Calculated properties

amorphous InGaZnO_x (In/Ga/Zn molar ratio 3/1/2), O atom (bonded to 3 In and 1 Ga; 3.15 Å from the defect) at interstitial H (charge -1; as a hydroxyl; nearest metals Ga at 2.3 Å, In at 2.7 Å, In at 2.7 Å, Zn at 3.1 Å and In at 3.2 Å) / r²SCAN (remark: not checked against measurements; a learned potential made the glass; metals trap two of the electrons, and in HSE06 such forms are almost never as stable as charge +1; includes a lasting rearrangement of the glass; without the cell's charged background, about 0.2 eV higher per unit of positive charge; with the core hole its sign may differ) / O 1s binding energy shift in the initial-state approximation, relative to the O mean in the pristine film -0.14 eV / change in the atom's initial-state O 1s binding energy on introducing the defect 0.06 eV
gas-phase dissociative electron attachment e⁻ + Sb(vinyl)3 → Sb(vinyl)2 + C2H3⁻ / PBE0-D3(BJ)//ωB97X-D3(BJ) (remark: not checked against measurements) / thermodynamic threshold energy at 0 K 2.08 eV
regular Si-N bond near the interface of nitrided SiO2 on 4H-SiC(11-20), 0.8 Å into the 4H-SiC from interface 1, total charge 0, reaction: among the atoms of Si-N + H2O, a step that breaks Si-O and O-H and forms Si-O, Si-O and N-H / HISS (remark: one path at one site in one model; a more direct path may be much lower; not checked against measurements) / E_TS relative to neutral site + H2O(g) 2.09 eV
the gas-phase reaction CH3NC(CH3)NCO → CH3NCCH2 + NHCO / transition-state theory on PBE0-D3(BJ)//ωB97M-V with Lindemann falloff (remark: the same calculation in ωB97M-V missed its lab check on main-group rates) / log10(k_uni/s⁻¹) at 300 °C, 100 Pa N2 buffer gas -2.7
amorphous InGaZnO_x (In/Ga/Zn molar ratio 1/1/2), O atom (bonded to 1 In, 1 Ga and 2 Zn; 2.89 Å from the defect) at an O vacancy (charge 0; the missing O was bonded to 2 Ga and 1 Zn; nearest metals Ga at 1.4 Å, Ga at 1.4 Å, Zn at 2.1 Å, In at 3.1 Å and Zn at 3.2 Å) / LAK on r2SCAN geometries (remark: such values missed their lab check; a learned potential made the glass; the sign means little, as η is near 1) / C_Q (e²qQ/h) of ¹⁷O 2.04 MHz
isolated slab with 6 metal-atom layers built from bulk ferroelectric Pca21 HfO2 in the (001) orientation, polar axis c, with 2 × (O added as a peroxide) on each face per 26 Å² cell, faces named by its polarization as cut / r2SCAN on r2SCAN+rVV10 geometries (remark: not checked against measurements) / parent bulk phase energy with the monoclinic (P21/c) bulk set to zero 61.7 meV per cation
Mo(CH3NCH2)/Mo(110) / r2SCAN+rVV10//rev-vdW-DF2 (remark: the same calculation in rev-vdW-DF2 missed its lab check) / E_f (vs. Mo(s), CH4(g), NH3(g), H2(g)) 1.94 eV
interstitial H in amorphous InGaZnO4 of low density (5.53 g/cm³), 168-atom sample no. 3, Fermi level at the conduction band minimum, against ½H2 / r²SCAN (remark: a learned potential made the glass; not checked against measurements; includes a lasting rearrangement of the glass) / ΔE_f of OH adjacent to two trapped electrons at its lowest-energy site (q = -1) 0.21 eV
Heusler ScCu2In (space group Fm-3m) / PBEsol (remark: not checked against measurements) / squared Drude plasma energy 24.4 eV²
Mo2 N1 (space group I41/amd, #141), interstitial aluminum (Al_{i}) diffusion / r²SCAN (remark: not checked against measurements; the host's order may not be its lowest; the perfect host can distort, which makes this less sure; a lower, rearranged form of the interstitial may be missing; a lower, disordered structure isn't counted) / barrier to long-range 3D migration 0.48 eV / solution energy at the highest saddle point, relative to bulk Al 5.58 eV / energy of the true interstitial relative to the lowest-energy configuration, in which it occupies a host site 0.01 eV / migration barrier for purely interstitial diffusion, without occupying a host lattice site 0.47 eV
a 2-atom Sb cluster on α-cristobalite SiO2(101) with 4.9 F per nm², lowest flat-lying form / r2SCAN+rVV10 / min. d(Sb–Sb), intracluster 2.48 Å / shortest adsorbate–O(surface) distance 3.62 Å / Bader charge transfer from the cluster to the support (positive when the cluster loses electrons) 0.07 e / net spin magnetization of the cluster by Hirshfeld partitioning 0.0 μ_B / cluster–substrate binding energy excluding the relaxation of the detached cluster (positive = bound) 0.27 eV
ionizing collision of an electron with a free ReOCl molecule producing ReO + Cl⁺ + 2e / r2SCAN-D4//ωB97X-D3(BJ) (remark: not checked against measurements; a ground state's spin is unsure; lacks the spin-orbit correction) / thermodynamic threshold energy at 0 K 17.88 eV
a parallel bilayer of MoSe2 sliding from AbA BcB to AbA CaC stacking, at -2% biaxial strain, sites lettered from the bottom, anions in capitals / rev-vdW-DF2 (remark: not checked against measurements) / a (fixed at the monolayer value for the given strain) 3.228 Å / change in the electrostatic potential discontinuity, top-side minus bottom-side vacuum 93.2 mV / 2D switchable OOP polarization (half the absolute change in dipole moment per area) 0.412 pC/m / single-layer 2D elastic constant C11 134.7 N/m / single-layer 2D elastic constant C12 28.0 N/m
thermal ALD of rhodium films on the (111) surface of rhodium from successive pulses of (η5-C5H5)Rh(CO)2, O2 and NH3, doses: 10 Pa for 2 s then 100 Pa for 10 s then 100 Pa for 10 s, with 5 s purges / a mean-field microkinetic model on RPBE//rev-vdW-DF2 (worse than guessing on published processes) (remark: this model missed its lab check; the model has no sink for the precursor's carbon, so any that stays limits growth) / onset temperature of the ALD window in a scan from 50 to 400 °C 225 °C
α-Al2O3 (space group R-3c, #167), carbon–vacancy defect pair (C_{Al}–v_{O}), charge +1 / r²SCAN / O Bader charge (one atom, 3.2 Å from the defect center) -1.68 e / ⟨q_Bader⟩ over 2 O atoms at 3.3 Å from the defect centre -1.65 e
amorphous InGaZnO_x (In/Ga/Zn molar ratio 3/2/1), O atom (bonded to 4 In at 2.09 to 2.42 Å), defect-free, quenched sample 1 / r²SCAN (remark: such values missed their lab check; a learned potential made the glass) / C_Q (e²qQ/h) of ¹⁷O 3.07 MHz / asymmetry η_Q of the quadrupole coupling tensor 0.57